r²SCAN predicts that Cu [No. 225] (under uniaxial strain perpendicular to (111), in-plane lattice parameters fixed) (remark: past the first instability in r2SCAN) has a volume change (at 15% tensile strain) of 15.0 %.
r²SCAN gives AlAs (aluminum arsenide) [No. 216] (shear plane (111), shear direction [11-2], isotropic tension held at 2 GPa, remaining stresses relaxed, with the hydrostatically expanded crystal as the stress and strain reference) a volume change (at 21% shear strain) of -1.4 %, a volume change (at 24.5% shear strain) of -2.0 %, a volume change (at 28% shear strain) of -2.6 %, a volume change (at 31.5% shear strain) of -3.4 %, a volume change (at 35% shear strain) of -4.2 % and a volume change (at 38.5% shear strain) of -5.2 %.
r²SCAN predicts that SiC [No. 216] (under (001)[110] shear, all other stress components relaxed) has a volume change (at 1.4% shear strain) of 0.0 %, a volume change (at 3.5% shear strain) of 0.1 %, a volume change (at 7% shear strain) of 0.2 %, a volume change (at 10.5% shear strain) of 0.5 %, a volume change (at 14% shear strain) of 0.9 % and a volume change (at 17.5% shear strain) of 1.3 %.
GGA-PBEsol predicts that the Ni-Al compound Ni3Al [No. 221] (L12, (111)[1-10] shear, remaining stress components relaxed to zero) has a volume change (at 1.4% shear strain) of 0.0 %, a volume change (at 3.5% shear strain) of 0.0 %, a volume change (at 7% shear strain) of 0.1 %, a volume change (at 10.5% shear strain) of 0.1 %, a volume change (at 14% shear strain) of 0.2 % and a volume change (at 16.2% shear strain) of 0.2 %.
r²SCAN predicts that GaP (gallium phosphide) [No. 216] (under (111)[-1-12] shear, all other stress components relaxed) has a volume change (at 1.4% shear strain) of 0.0 %, a volume change (at 3.5% shear strain) of 0.0 %, a volume change (at 7% shear strain) of 0.0 %, a volume change (at 10.5% shear strain) of -0.1 %, a volume change (at 14% shear strain) of -0.2 % and a volume change (at 17.5% shear strain) of -0.2 %.